AlGa2InP2N2 (P2); MACE-MPA-0 (machine-learned potential); formation energy per atom: -0.31 eV/atom
iron metagermanate clinopyroxene (C2/c), (001) facet, 5.0 Å film; DFT-HSE06 (remark: doubtful: it includes the strain energy of another functional's geometry); surface formation energy: 0.75 J m⁻²
V2TiC2, slab model of the (11-20) surface, about 7 Å thick (on the ordered crystal's own axes), with Zr for the outermost Ti; DFT-HSE06; DOS within ~0.2 eV of EF: 0.223 states/eV per atom; spin polarization around the Fermi energy: 19.03 %; maximum spin magnetic moment on a single atom: 0.936 Bohr magnetons
CsCl-type iron monosilicide, (110) facet, 13.5 Å film; WC; DOS within ~0.2 eV of EF: 0.370 states/eV per atom
ordered W0.8Mo0.2C (P-6m2), Ti_W (site 1 of 2), 1 in 16; r²SCAN+SOC; DOS within ~0.4 eV of EF: 0.233 states/eV per atom
ordered Sn0.375Ge0.375Si0.25 (Pmm2), As_Si (next to 2 Ge and 2 Sn), 1 in 8; r²SCAN+rVV10; calculated energy separation between the highest filled and lowest empty states: 0.000 eV
Rh4IrNb5 (P4/mmm); DFT-r2SCAN; DOS within ~0.2 eV of EF: 0.790 states/eV per atom
In2ZnTi9 (P4/mmm), Zn_Ti^× (site 2 of 4), 24-atom cell, from the pure elements; r²SCAN+D3(BJ)-ATM; defect formation enthalpy ΔHf: 0.14 eV
NiAs-type scandium monotelluride (P63/mmc), (11-20) facet, 6.1 Å film; DFT-r2SCAN; average distance from each atom to its closest neighbor: 2.845 Å; separation of the film's two opposite outermost atomic planes: 4.385 Å; minimum interatomic distance: 2.802 Å
Bi2HfSb (Cmc21); PET-OMat-S (machine-learned potential); mean atomic volume: 27.2 Å³/atom
MgHg3Te4 (Pmn21), neutral Te vacancy (site 2 of 3), 32-atom cell, from the pure elements; DFT-PBEsol; defect formation enthalpy ΔHf: 1.75 eV
SnHfS4 (P21/m), 2D sheet, 1 layer; HSE12; calculated energy band gap: 2.53 eV
Ag4BaSb2 (P42/mnm); PET-OMAD-S (machine-learned potential) (remark: without LO-TO splitting); highest optical phonon frequency at Γ: 148 1/cm
L12 Cu3Au, Pt_Au, 1 in 8; DFT-r2SCAN (remark: doubtful); substitution energy: -0.68 eV
Zn3Be2SSe4 (Cm); evGW0@r²SCAN; calculated largest Eg near the Fermi energy: 3.689 eV; calculated energy separation between the highest filled and lowest empty states: 3.689 eV
Ru2TaTi3 (P4/mmm), V_Ti^× (8-fold site), 24-atom cell; DFT-r2SCAN; DOS within ~0.4 eV of EF: 0.742 states/eV per atom
CdSnP2 (cadmium tin phosphide) (P-4m2); MS-PBEl; mean atomic volume: 25.9 Å³/atom
Pd2Ca3As4 (C2/m), (110) facet, 8.1 Å film; DFT-HSE06; calculated energy band gap: 0.00 eV
YbRbO2 (R-3m), F_O, 1 in 14; DFT-r2SCAN (remark: doubtful); substitution energy: -2.27 eV
TiVO4 (Pmma), (100) surface, 7.6 Å film; SevenNet-0 (machine-learned potential); surface formation energy: 0.53 J m⁻²
H2CuSeO5 (P-1), V_H^× (site 2 of 2), 36-atom cell; DFT-PBEsol; maximum spin magnetic moment on a single atom: 0.656 Bohr magnetons
Ir10MoV (Imm2); SCAN+rVV10 (remark: doubtful: it includes the strain energy of another functional's geometry); MoIr5–VIr5 mixing energy (P-62m endmembers as reference): 0.775 meV/atom
Zn3SrSb3 (R-3), Zn_Sb^×, 28-atom cell; DFT-HSE06; DOS within ~0.4 eV of EF: 0.180 states/eV per atom
TlCuS (P4/nmm); evGW0@r²SCAN; calculated energy band gap: 0.35 eV
AuSnBi (P3m1), Al substituting for Sn, 1 in 9; DFT-PBEsol; DOS within ~0.4 eV of EF: 0.515 states/eV per atom
Al5Rh6Ti (Cmmm), (010) facet, 19.0 Å film; DFT-r2SCAN; DOS within ~0.2 eV of EF: 0.409 states/eV per atom
Ru3MoTi4 (P4/mmm), Ru_Ti^× (next to 4 Mo and 4 Ru), 32-atom cell, from the pure elements; DFT-HSE06 (remark: doubtful: it includes the strain energy of another functional's geometry); defect formation enthalpy ΔHf: 0.65 eV
AgCsS3 (C2/c), (100) facet, 11.2 Å film; SCAN+rVV10; ionization potential (IP): 5.03 eV
LaPtPdIn (P-6m2); MS1; DOS within ~0.4 eV of EF: 0.475 states/eV per atom
Mg2Zn3Se5 (I-4m2), (100) surface, 8.1 Å film; WC; electron affinity (EA): 3.56 eV
CuYS2 (P212121), (001) facet, 12.4 Å film; DFT-PBEsol; ionization potential (IP): 5.46 eV
ZnCu2Au (Pmmm), (110) facet, 17.4 Å film; DFT-HSE06; WF: 4.84 eV